Simulation summary

| formula | system | method | remark | ¹⁷O quadrupole coupling C_Q (eQV_zz/h) [MHz] |
|---|---|---|---|---|
| amorphous InGaZnO4 generated with a cooling rate of 3 K/ps | O atom (bonded to 4 In and 1 Zn; 2.56 Å from the defect) at an O vacancy holding one H (charge +1; as H on metal; the missing O was bonded to 2 In and 1 Ga; nearest metals Ga at 1.8 Å, In at 2.0 Å, In at 2.4 Å, Zn at 3.2 Å and Zn at 3.3 Å) | LAK on r2SCAN geometries | such values missed their lab check; a learned potential made the glass | -1.02 |